Relaxed structures from a DFT study of an N vacancy near the interface of amorphous Al2O3 on amorphous Si3N4

They can include metastable forms and reference structures, such as a clean host or a free molecule. Learned potentials proposed many of the starting structures, and made any amorphous part.

A periodic cell (Al52N71O78Si54, charge +1), relaxed in r2SCAN:
255
Lattice="11 0 0 0 11 0 0 0 22.616" pbc="T T T"
Si 0.91 6.199 0.115
Si 5.85 1.168 0.205
O 0.126 4.752 0.208
N 6.706 2.672 0.265
N 4.552 4.81 0.275
N 10.725 1.93 0.36
N 0.154 10.254 0.389
O 0.047 7.529 0.474
Si 10.167 8.885 0.618
Al 2.041 9.87 0.702
N 2.278 3.228 0.768
Si 6.035 4.208 0.781
Si 3.217 1.78 1.03
Al 8.796 2.446 0.99
N 2.059 0.599 1.242
N 2.221 6.03 1.159
Si 3.159 4.61 1.274
N 6.793 9.104 1.34
O 8.671 0.444 1.436
Si 0.427 0.717 1.406
Si 3.329 7.307 1.391
N 8.826 6.104 1.696
N 5.964 0.6 1.802
N 2.5 8.672 1.992
Si 7.247 10.609 2.029
N 9.493 9.042 2.147
N 6.454 4.686 2.357
N 4.692 6.973 2.404
N 4.005 1.899 2.552
Si 5.846 8.296 2.551
N 8.845 3.216 2.701
Si 8.171 4.814 2.684
Si 8.744 7.555 2.683
Si 9.457 10.602 2.846
N 10.905 0.462 3.015
N 3.662 4.486 2.977
Si 4.779 0.395 3.086
Si 5.092 5.437 3.188
N 4.827 9.556 3.16
N 7.146 7.501 3.363
Si 3.175 9.246 3.459
Si 3.336 2.948 3.73
N 7.98 10.708 3.671
N 2.826 10.933 3.878
N 1.654 2.486 4.008
Si 1.281 0.82 4.057
N 9.68 7.414 4.072
N 0.351 4.957 4.162
N 8.448 5.087 4.444
Si 8.845 3.144 4.458
N 5.558 0.71 4.565
Si 10.188 5.929 4.716
Si 7.208 6.468 4.75
N 5.683 5.657 4.803
Si 7.158 0.43 5.02
Si 0.678 3.58 4.992
N 2.719 8.742 5.097
N 7.638 2.215 5.266
N 4.001 2.812 5.351
N 10.209 2.782 5.49
N 1.009 0.014 5.569
Si 2.648 10.433 5.585
Si 9.413 8.103 5.662
Si 4.831 1.393 5.908
N 7.664 7.501 6.008
N 10.235 6.712 6.264
Si 10.722 10.181 6.321
Si 5.167 5.526 6.434
N 7.171 10.286 6.369
N 1.467 3.706 6.524
Si 2.912 7.799 6.488
N 3.702 0.3 6.595
Si 3.138 3.443 6.706
N 4.603 7.237 6.721
Si 7.143 2.894 6.805
N 9.672 0.429 6.94
Si 10.008 2.096 7.144
N 3.751 4.957 7.067
Si 7.155 8.645 7.12
N 6.011 1.623 7.177
N 6.253 4.375 7.258
N 1.802 6.718 7.275
Si 0.122 6.491 7.631
Si 8.311 10.681 7.586
N 0.387 9.378 7.684
N 8.596 2.828 7.808
N 3.143 8.975 7.825
N 8.706 8.997 7.805
N 3.473 2.511 8.126
Si 0.835 3.885 8.143
Si 3.476 0.818 8.222
Si 4.513 7.992 8.249
Si 2.892 5.819 8.278
N 0.216 2.325 8.453
N 10.658 5.033 8.496
N 6.135 8.416 8.577
Si 10.109 8.829 8.706
Si 1.784 9.627 8.65
N 2.005 0.296 8.828
Si 6.223 1.123 8.837
Si 6.014 4.077 9.039
N 10.597 7.321 9.044
N 7.586 0.077 9.084
N 2.111 4.561 9.079
N 4.732 0.467 9.37
N 3.78 6.878 9.405
Si 8.276 3.24 9.467
N 6.673 2.565 9.57
Si 3.24 3.409 9.603
N 7.492 4.826 9.567
Si 1.15 1.512 9.69
N 4.638 4.308 10.008
Si 10.576 5.966 9.996
N 9.898 9.79 10.039
Si 6.165 8.435 10.312
N 1.582 9.134 10.291
Si 8.36 10.342 10.467
N 2.315 2.424 10.631
Al 3.042 8.11 10.727
N 9.34 3.079 10.805
Si 7.626 5.718 10.919
O 6.273 6.741 10.859
N 4.675 9.1 10.867
N 0.254 0.837 11
O 9.228 6.024 11.023
Si 0.294 10.05 10.998
Si 4.562 10.846 10.952
Al 4.542 5.792 11.07
O 0.739 5.888 11.084
N 7.452 9.047 11.215
Si 9.822 1.619 11.582
N 8.631 0.457 11.692
O 3.239 0.093 11.959
O 3.416 6.898 11.973
N 5.66 0.445 12.123
Al 2.622 1.753 12.32
Al 9.239 4.103 12.36
O 7.604 4.955 12.452
O 0.013 9.611 12.484
O 4.944 5.148 12.81
Al 0.944 5.809 12.791
Al 7.331 0.319 12.905
Al 7.273 8.472 12.997
O 3.96 2.765 13.08
O 9.826 2.369 13.183
O 10.545 4.753 13.286
Al 5.335 1.777 13.429
O 1.963 4.434 13.366
Al 4.695 10.262 13.397
O 6.131 7.247 13.49
Al 4.272 7.28 13.5
O 1.411 1.705 13.714
O 1.155 7.213 13.712
Al 9.917 9.736 13.745
Al 6.462 5.49 13.829
O 8.862 8.276 13.801
O 7.066 1.798 13.93
Al 0.575 3.358 13.906
Al 3.656 4.397 13.937
O 6.59 9.864 13.913
O 3.897 8.883 13.951
O 8.722 10.923 14.26
O 4.49 0.608 14.502
Al 8.786 1.737 14.828
O 3.805 6.164 14.784
O 0.246 9.866 14.941
Al 0.982 0.539 15.048
Al 0.877 8.208 15.025
O 7.851 5.976 15.082
O 5.948 4.289 15.177
Al 8.808 7.422 15.392
O 8.737 3.434 15.504
Al 7.446 10.277 15.568
O 10.487 1.274 15.698
O 0.533 3.579 15.687
O 3.384 3.675 15.665
O 10.518 7.388 15.951
O 2.329 0.143 16.102
Al 4.242 0.282 16.214
Al 7.466 4.582 16.19
Al 3.099 6.768 16.243
O 2.192 8.281 16.202
O 8.095 8.776 16.322
O 8.151 0.88 16.428
Al 4.943 3.479 16.516
O 6.021 10.683 16.509
O 1.751 5.684 16.588
Al 10.056 3.576 16.655
Al 1.961 3.932 16.668
O 4.888 1.778 16.902
Al 0.166 6.291 17.174
Al 9.904 0.807 17.335
Al 6.626 1.342 17.308
Al 2.318 9.727 17.252
O 6.834 3.208 17.384
O 9.778 5.189 17.369
O 6.824 5.685 17.576
O 4.165 6.817 17.641
O 3.956 10.132 17.605
O 9.598 2.481 17.975
O 9.56 10.184 18.035
O 4.565 4.17 18.117
Al 5.859 6.979 18.216
Al 8.203 8.955 18.196
O 0.493 0.791 18.327
O 1.495 3.432 18.303
O 6.368 8.613 18.295
O 1.338 9.251 18.59
Al 5.442 10.128 18.575
Al 6.322 4.347 18.766
O 0.813 6.434 18.794
O 8.972 7.449 18.806
O 6.725 0.429 18.859
Al 10.976 10.266 19.239
Al 3.678 6.2 19.276
Al 1.499 1.902 19.368
Al 9.2 5.765 19.354
Al 9.231 3.151 19.53
O 3.29 1.788 19.649
O 7.93 4.467 19.625
Al 4.044 3.366 19.672
O 10.357 4.471 19.782
O 5.393 6.133 19.826
Al 1.287 7.816 19.843
Al 1.116 4.797 19.881
O 2.958 4.783 19.989
O 3.109 7.712 19.973
O 7.998 9.462 20.067
O 4.583 10.178 20.145
O 5.726 3.425 20.226
Al 7.919 0.305 20.281
O 9.806 0.255 20.415
O 8.163 2.097 20.422
O 10.868 8.779 20.399
Al 9.208 8.18 20.558
O 1.445 0.526 20.662
Al 3.369 0.356 20.913
O 1.058 3.128 20.89
O 1.165 6.318 21.131
O 9.102 6.46 21.074
Al 4.142 8.699 21.13
Al 7.264 3.442 21.235
O 5.94 8.079 21.413
Al 10.974 0.522 21.628
Al 5.352 6.325 21.824
O 6.838 0.087 21.854
O 2.926 9.771 21.851
Al 7.066 9.227 22.131
O 6.866 5.28 22.232
O 8.867 8.785 22.238
N 4.23 1.28 22.337
O 8.821 3.789 22.321
Si 0.794 3.272 22.528
Al 8.756 5.543 22.547
O 3.961 7.446 22.478

A periodic cell (Al52N71O78Si54, net moment 1 μB), relaxed in r2SCAN:
255
Lattice="11 0 0 0 11 0 0 0 22.616" pbc="T T T"
Si 0.895 6.177 0.133
O 0.119 4.727 0.241
Si 5.898 1.114 0.26
N 6.636 2.676 0.256
N 4.537 4.848 0.261
N 10.748 1.93 0.444
O 0.061 7.511 0.487
N 0.136 10.225 0.452
N 2.318 3.217 0.742
Al 2.006 9.906 0.734
Si 6.002 4.198 0.767
Si 10.197 8.863 0.754
Si 3.196 1.732 1.05
Al 8.86 2.431 0.992
O 8.675 0.617 1.169
N 2.204 6.025 1.177
N 1.98 0.623 1.278
Si 3.155 4.611 1.255
Si 3.273 7.331 1.427
N 7.027 8.984 1.45
Si 0.306 0.623 1.575
N 8.64 6.22 1.585
N 6.166 0.476 1.821
N 2.443 8.696 2.027
Si 7.667 10.707 2.087
Si 8.218 7.793 2.211
N 6.419 4.718 2.336
N 9.527 8.937 2.287
N 4.645 7.007 2.433
N 4.075 1.886 2.524
Si 8.127 4.928 2.65
Si 5.755 8.354 2.611
N 8.869 3.359 2.67
N 3.657 4.478 2.945
Si 4.933 0.425 3.033
N 4.762 9.63 3.094
N 10.962 0.252 3.189
Si 5.053 5.442 3.171
N 7.044 7.558 3.432
Si 3.1 9.369 3.464
Si 3.342 2.943 3.7
N 8.189 10.676 3.736
N 2.819 0.035 3.911
N 1.625 2.642 3.933
Si 9.777 9.736 3.943
Si 1.279 0.938 4.077
N 0.297 5.239 4.24
Si 8.892 3.206 4.408
N 8.43 5.329 4.357
N 5.649 0.76 4.523
N 9.621 8.006 4.634
Si 10.094 6.229 4.736
Si 7.095 6.479 4.747
N 5.617 5.612 4.787
Si 7.266 0.492 4.945
Si 0.67 3.777 4.956
N 2.671 8.86 5.113
N 7.67 2.317 5.221
N 3.977 2.78 5.333
N 10.232 2.901 5.448
Si 2.681 10.576 5.601
N 1.168 0.394 5.729
Si 4.902 1.405 5.88
N 7.269 7.412 6.155
Si 8.939 7.823 6.239
N 7.192 10.311 6.244
Si 10.819 10.454 6.163
Si 5.159 5.518 6.438
N 1.442 3.778 6.522
N 9.886 6.42 6.45
Si 2.833 7.853 6.47
N 3.842 0.282 6.617
Si 6.299 8.804 6.637
Si 3.114 3.44 6.681
N 4.522 7.216 6.726
Si 7.185 2.944 6.783
N 9.643 0.503 6.926
N 3.735 4.952 7.047
N 6.076 1.653 7.144
Si 10.018 2.151 7.116
N 1.732 6.707 7.187
N 6.248 4.382 7.264
N 8.934 8.94 7.523
N 0.48 9.492 7.512
Si 8.334 10.545 7.454
Si 0.062 6.411 7.614
N 8.637 2.92 7.781
N 3.13 8.97 7.818
N 3.482 2.535 8.11
Si 3.545 0.847 8.212
Si 0.833 3.901 8.176
Si 2.853 5.832 8.218
Si 4.454 7.982 8.27
N 0.235 2.333 8.444
N 6.043 8.512 8.526
Si 10.261 8.895 8.549
N 10.669 5.03 8.621
Si 1.808 9.691 8.589
N 2.076 0.335 8.834
Si 6.301 1.104 8.782
Si 6.042 4.057 9.043
N 10.683 7.379 8.969
N 7.616 10.982 8.962
N 2.124 4.585 9.082
N 4.793 0.5 9.358
Si 8.321 3.275 9.448
N 3.725 6.866 9.396
N 6.741 2.541 9.547
Si 3.257 3.431 9.588
N 7.506 4.827 9.578
Si 1.178 1.528 9.674
N 9.914 9.811 9.899
N 4.668 4.298 10.01
Si 10.59 6.087 10.011
Si 6.144 8.481 10.239
N 1.574 9.164 10.226
Si 8.377 10.323 10.375
N 2.324 2.455 10.627
Al 3.015 8.123 10.713
N 9.362 3.092 10.807
O 6.262 6.763 10.816
Si 7.647 5.775 10.888
N 4.661 9.12 10.883
Si 0.273 10.046 10.925
Si 4.574 10.87 10.927
N 0.268 0.832 10.976
Al 4.546 5.81 11.038
O 9.203 6.222 10.957
O 0.74 6.022 11.113
N 7.454 9.056 11.153
Si 9.83 1.609 11.54
N 8.633 0.446 11.611
O 3.248 0.117 11.938
O 3.425 6.916 11.963
N 5.668 0.461 12.104
Al 2.64 1.772 12.307
Al 9.22 4.029 12.403
O 7.649 4.993 12.43
O 10.942 9.543 12.381
O 4.955 5.168 12.799
Al 0.946 5.824 12.8
Al 7.349 0.321 12.85
Al 7.287 8.474 12.938
O 3.977 2.777 13.082
O 9.81 2.337 13.173
O 10.555 4.731 13.258
Al 5.348 1.772 13.418
O 1.98 4.454 13.367
Al 4.705 10.257 13.357
Al 4.29 7.286 13.487
O 6.151 7.255 13.468
O 1.424 1.716 13.709
O 1.169 7.207 13.747
Al 9.929 9.718 13.698
Al 6.479 5.501 13.804
O 8.859 8.271 13.79
O 7.087 1.79 13.905
Al 0.61 3.371 13.909
Al 3.679 4.411 13.936
O 6.614 9.864 13.864
O 3.917 8.887 13.959
O 8.747 10.919 14.221
O 4.487 0.6 14.476
Al 8.804 1.719 14.818
O 3.824 6.176 14.786
O 0.278 9.874 14.864
Al 0.999 0.544 15.043
Al 0.887 8.22 15.041
O 7.856 5.976 15.08
O 5.952 4.282 15.153
Al 8.809 7.43 15.388
O 8.748 3.429 15.489
Al 7.464 10.267 15.527
O 10.504 1.26 15.709
O 0.542 3.578 15.69
O 3.387 3.678 15.662
O 10.521 7.408 15.958
O 2.337 0.133 16.108
Al 4.264 0.257 16.189
Al 7.463 4.574 16.173
Al 3.105 6.771 16.245
O 2.192 8.288 16.227
O 8.111 8.786 16.326
O 8.169 0.866 16.413
O 6.035 10.684 16.444
Al 4.948 3.459 16.503
O 1.755 5.685 16.588
Al 10.059 3.581 16.656
Al 1.97 3.932 16.683
O 4.886 1.757 16.895
Al 0.175 6.306 17.18
Al 6.63 1.303 17.286
Al 2.334 9.734 17.278
Al 9.912 0.81 17.355
O 6.83 3.187 17.353
O 9.785 5.2 17.355
O 6.811 5.673 17.569
O 3.987 10.12 17.6
O 4.161 6.822 17.654
O 9.588 2.49 17.974
O 4.565 4.155 18.101
O 9.556 10.205 18.093
Al 5.858 6.971 18.233
Al 8.215 8.961 18.214
O 1.509 3.425 18.315
O 6.379 8.608 18.314
O 0.485 0.814 18.36
O 1.35 9.284 18.619
Al 5.432 10.105 18.625
Al 6.327 4.312 18.743
O 6.736 0.381 18.843
O 0.827 6.45 18.797
O 8.99 7.459 18.806
Al 9.191 5.766 19.33
Al 3.667 6.219 19.294
Al 10.998 10.307 19.313
Al 1.48 1.911 19.425
Al 9.224 3.15 19.543
O 7.926 4.462 19.599
O 3.273 1.788 19.71
Al 4.029 3.366 19.659
O 10.353 4.476 19.764
O 5.377 6.168 19.847
Al 1.109 4.8 19.909
Al 1.286 7.825 19.859
O 2.956 4.787 19.983
O 3.098 7.719 20.001
O 8 9.432 20.141
O 5.713 3.415 20.2
O 4.555 10.162 20.169
Al 7.927 0.291 20.307
O 8.127 2.086 20.39
O 10.88 8.783 20.418
O 9.803 0.258 20.484
Al 9.241 8.175 20.605
O 1.403 0.513 20.698
O 1.033 3.128 20.911
Al 3.353 0.343 20.965
O 1.15 6.292 21.142
O 9.091 6.45 21.05
Al 7.227 3.408 21.24
Al 4.115 8.704 21.18
O 5.93 8.097 21.507
Al 10.952 0.523 21.738
O 6.81 0.046 21.83
Al 5.328 6.333 21.849
O 2.882 9.765 21.873
Al 7.123 9.236 22.134
O 6.839 5.251 22.188
O 8.805 3.765 22.283
O 8.907 8.744 22.317
N 4.251 1.171 22.416
Al 8.7 5.519 22.488
O 3.923 7.465 22.515
Si 0.801 3.239 22.575

A periodic cell (Al52N71O78Si54, charge +3), relaxed in HSE06:
255
Lattice="11 0 0 0 11 0 0 0 22.616" pbc="T T T"
Si 0.906 6.14 0.139
Si 5.831 1.131 0.208
N 6.637 2.665 0.261
O 0.106 4.708 0.268
N 4.544 4.836 0.309
N 10.715 1.906 0.43
O 0.102 7.483 0.531
N 0.116 10.204 0.482
N 2.283 3.207 0.786
Si 6.021 4.199 0.778
Si 10.226 8.806 0.781
Al 2.009 9.897 0.756
Al 8.784 2.394 0.93
Si 3.156 1.73 1.059
O 8.628 0.578 1.163
N 2.203 5.995 1.208
Si 3.155 4.59 1.281
N 1.946 0.61 1.364
Si 3.277 7.301 1.417
N 7.029 9.006 1.402
Si 0.27 0.631 1.524
N 8.631 6.178 1.574
N 6.053 0.482 1.768
N 2.449 8.665 2.037
Si 7.514 10.726 1.993
Si 8.196 7.772 2.116
N 6.454 4.691 2.373
N 4.676 7.005 2.42
N 9.578 8.812 2.374
N 4.051 1.876 2.53
Si 5.759 8.369 2.565
N 8.859 3.262 2.714
Si 8.164 4.882 2.677
Si 4.875 0.415 3.019
N 3.675 4.476 2.98
N 4.769 9.624 3.077
N 10.854 0.291 3.163
Si 5.082 5.446 3.168
N 7.082 7.648 3.404
Si 3.128 9.323 3.453
Si 9.665 10.036 3.622
N 8.066 10.74 3.643
Si 3.372 2.932 3.704
N 1.668 2.518 3.935
N 2.795 10.979 3.89
Si 1.282 0.844 4.029
N 0.309 4.977 4.194
Si 8.979 2.708 4.326
N 8.487 5.524 4.296
N 5.568 0.705 4.536
Si 7.157 6.571 4.687
N 5.689 5.706 4.788
Si 10.088 5.759 4.83
Si 7.144 0.35 4.983
Si 0.73 3.568 4.954
N 2.782 8.857 5.124
N 9.939 9.398 5.187
N 7.703 2.098 5.254
N 4.039 2.835 5.329
N 10.262 2.717 5.449
Si 2.67 10.556 5.587
N 1.085 0.244 5.652
Si 4.865 1.412 5.886
N 10.185 6.849 6.102
N 7.519 7.481 6.054
Si 9.106 8.187 6.147
N 7.051 10.145 6.315
Si 10.814 10.404 6.345
Si 5.284 5.538 6.436
N 1.526 3.762 6.459
Si 3.007 7.945 6.498
N 3.762 0.336 6.613
Si 3.206 3.53 6.672
Si 7.196 2.862 6.786
N 4.837 7.464 6.763
Si 6.453 8.534 6.882
N 9.584 0.443 6.979
N 3.81 5.09 7.013
N 6.072 1.591 7.136
N 1.886 6.79 7.125
Si 9.991 2.087 7.175
N 6.272 4.329 7.225
Si 0.207 6.571 7.467
Si 8.246 10.505 7.522
N 0.474 9.503 7.633
N 8.884 8.918 7.674
N 8.622 2.893 7.785
N 3.182 9.041 7.868
N 3.534 2.599 8.093
Si 0.838 3.933 8.051
Si 3.521 0.903 8.222
Si 2.885 5.871 8.226
N 10.67 5.121 8.305
N 0.228 2.38 8.405
Si 4.476 8.1 8.458
N 6.141 8.471 8.614
Si 10.245 8.892 8.668
Si 1.826 9.733 8.663
N 2.046 0.393 8.828
Si 6.257 1.08 8.806
N 10.803 7.385 8.905
Si 6.008 4.034 9.028
N 2.098 4.61 8.993
N 7.566 10.961 9.015
N 4.75 0.508 9.368
N 3.718 6.876 9.391
N 6.7 2.527 9.53
Si 8.273 3.26 9.458
Si 3.223 3.469 9.573
N 7.458 4.807 9.556
Si 1.147 1.583 9.678
Si 10.574 6.04 9.862
N 4.637 4.327 9.979
N 9.883 9.754 10.026
Si 6.174 8.451 10.333
N 1.569 9.197 10.275
Si 8.343 10.318 10.439
N 2.275 2.525 10.609
N 4.616 9.089 10.715
N 9.34 3.115 10.785
O 9.177 6.285 10.757
O 6.269 6.756 10.821
Al 2.979 8.113 10.762
N 0.213 0.875 10.934
Si 7.66 5.767 10.855
Si 4.513 10.847 10.941
O 0.662 5.863 11.016
Si 0.272 10.101 10.984
Al 4.565 5.79 11.066
N 7.433 9.066 11.254
Si 9.78 1.627 11.54
N 8.568 0.49 11.605
O 3.163 0.172 11.819
O 3.411 6.871 11.947
N 5.618 0.35 12.155
Al 2.611 1.797 12.286
Al 9.216 3.997 12.425
O 7.698 5.036 12.402
O 10.989 9.707 12.474
Al 0.92 5.796 12.727
O 4.967 5.166 12.805
Al 7.335 0.296 12.884
Al 7.314 8.449 13.02
O 3.969 2.759 13.077
O 9.732 2.323 13.152
O 10.565 4.694 13.247
O 1.992 4.467 13.349
Al 5.302 1.722 13.44
Al 4.295 7.22 13.476
O 6.155 7.234 13.473
Al 4.816 10.198 13.493
O 1.089 7.216 13.64
O 1.397 1.727 13.7
Al 6.503 5.49 13.817
O 8.892 8.256 13.817
O 3.902 8.84 13.828
Al 9.938 9.717 13.771
O 7.037 1.759 13.914
Al 0.651 3.394 13.938
Al 3.68 4.397 13.953
O 6.614 9.825 13.951
O 8.723 10.907 14.225
O 4.466 0.561 14.521
Al 8.779 1.711 14.822
O 3.811 6.155 14.791
O 0.272 9.84 14.94
Al 0.983 0.533 15.046
Al 0.893 8.171 15.003
O 7.859 5.963 15.084
O 5.949 4.283 15.155
Al 8.831 7.4 15.408
O 8.733 3.419 15.489
Al 7.46 10.262 15.589
O 10.482 1.251 15.706
O 0.544 3.578 15.71
O 3.383 3.661 15.666
O 10.542 7.359 15.949
O 2.316 0.132 16.119
Al 4.224 0.267 16.243
Al 7.455 4.568 16.188
O 2.212 8.262 16.176
Al 3.116 6.748 16.264
O 8.117 8.759 16.336
O 8.146 0.853 16.417
Al 4.95 3.455 16.509
O 6.015 10.658 16.508
O 1.769 5.67 16.623
Al 10.047 3.565 16.654
Al 1.976 3.916 16.709
O 4.884 1.756 16.915
Al 0.176 6.272 17.186
Al 6.618 1.299 17.312
Al 2.3 9.7 17.253
Al 9.893 0.798 17.358
O 6.819 3.183 17.36
O 9.768 5.185 17.368
O 6.802 5.668 17.586
O 3.947 10.1 17.611
O 4.16 6.821 17.675
O 9.569 2.475 17.966
O 4.553 4.152 18.101
O 9.496 10.202 18.123
Al 8.203 8.925 18.203
O 1.497 3.404 18.331
Al 5.85 6.961 18.259
O 6.386 8.596 18.349
O 0.454 0.788 18.373
O 1.292 9.237 18.577
Al 5.418 10.096 18.607
Al 6.312 4.305 18.747
O 0.782 6.419 18.818
O 8.98 7.461 18.843
O 6.735 0.365 18.863
Al 9.2 5.749 19.327
Al 3.648 6.212 19.306
Al 10.964 10.274 19.293
Al 1.465 1.889 19.423
Al 9.201 3.139 19.526
Al 4.008 3.355 19.646
O 7.91 4.454 19.615
O 3.255 1.774 19.701
O 10.338 4.442 19.777
Al 1.26 7.805 19.847
Al 1.095 4.774 19.912
O 5.352 6.163 19.871
O 2.942 4.775 19.984
O 3.064 7.714 20.006
O 5.692 3.408 20.203
O 4.535 10.149 20.163
Al 7.911 0.293 20.306
O 7.966 9.408 20.268
O 8.127 2.081 20.407
O 10.878 8.78 20.442
O 9.778 0.229 20.486
Al 9.249 8.15 20.632
O 1.399 0.496 20.709
Al 3.336 0.335 20.944
O 1.029 3.11 20.932
O 9.1 6.427 21.055
Al 7.209 3.409 21.221
O 1.142 6.26 21.157
Al 4.092 8.695 21.177
O 5.892 8.083 21.531
Al 10.94 0.483 21.71
O 6.764 0.066 21.825
Al 5.307 6.321 21.84
O 2.895 9.776 21.91
Al 7.123 9.236 22.031
O 6.825 5.242 22.202
O 8.784 3.752 22.307
N 4.185 1.202 22.403
O 8.92 8.665 22.392
Al 8.689 5.499 22.471
O 3.887 7.435 22.504
Si 0.781 3.23 22.576
